Calculated properties

## In3IrPdTi3 (P-6)
PBEsol results
remark: without LO-TO splitting
top optical phonon: 257 cm⁻¹

## InAl4Sb3As2 (R3m)
HSE06 results
calculated smallest direct gap: 1.096 eV
hole mass (harmonic mean over directions): 0.210 m_e

## Ba2CaOSi (C2/m)
LDA results
remark: doubtful: it includes the strain energy of another functional's geometry
energy of formation: -1.39 eV per atom

## AuMnNi (I4mm)
PBEsol results
remark: not the ground state
volume: 13.5 Å³ per atom

## Al2As3In2P (C2/m), (001)-plane biaxial strain: +3.6%
LDA results
density of states within about 0.2 eV of the Fermi level: 0.418 states/eV per atom

## BaCu2 (P6/mmm)
LDA results
elastic constant C13: 36.80 GPa
elastic constant C33: 72.22 GPa
elastic constant C44: 26.94 GPa
Poisson's ratio (Hill average): 0.300
longitudinal speed of sound in a polycrystal: 3.630 km/s
transverse speed of sound in a polycrystal: 1.941 km/s

## Na2Mg2PSb (P4mm)
PBEsol results
hole mass (harmonic mean over directions): 0.462 m_e
shear modulus (Hill average): 19.51 GPa
Young's modulus (Hill average): 49.00 GPa
elastic constant C11: 75.02 GPa
elastic constant C12: 7.06 GPa

## LiNaCl2 (I-42d)
r2SCAN results
density: 1.721 g/cm³
mean distance to the nearest neighbour: 2.448 Å
lattice constant a: 6.004 Å
lattice constant c: 10.79 Å
mean distance from the Na site to its 4 nearest neighbours: 2.674 Å

## inverse Heusler GaMn2Ni (F-43m)
HSE06 results
calculated band gap: 0.00 eV

## BrH4K5 (Immm), with the lattice vectors of K5H4Cl
r2SCAN results
lowest optical phonon at the zone centre (negative if imaginary): -29.31 cm⁻¹
mean electronic relative permittivity: 2.573
long-wavelength refractive index (mean over directions): 1.604

## SnZr3 (Cmcm)
r2SCAN results
remark: without LO-TO splitting
top optical phonon: 205 cm⁻¹

## AuCuIn2Te4 (I-4)
TPSSh results
calculated band gap: 0.36 eV

## δ-NbNi3
v2-sregTM results
density of states within about 0.2 eV of the Fermi level: 0.653 states/eV per atom

## Nb6SbAl (Pm-3)
rev-vdW-DF2 results
remark: doubtful: it includes the strain energy of another functional's geometry
energy of formation: -0.21 eV per atom

## C3Pb3Si2 (Fmm2)
PBEsol results
volume: 19.2 Å³ per atom

## FeTaF6 (Fm-3m), -1% uniaxial strain along [001]
HSE06 results
net moment: 0.38 μB per atom